Calculated properties

Task: estimate the r2SCAN+rVV10 result for the reaction La-O + NH3 → La-NH2 + H-O of one molecule with one La-O bond in La2Hf2O7 in non-crystalline form (for one 2.43 Å bond chosen for a low-energy transition state, attacked La bonded to 5 O, leaving O bonded to 1 Hf and 2 La at 118° and 129° to that bond) (remark: a learned potential made the glass; other bonds change too; the attacked bond doesn't fully break).
Answer: zero-point energy correction to the transition-state energy relative to the free gas and the empty glass -0.03 eV and ΔZPE of reaction (vs. free molecule + bare glass) 0.08 eV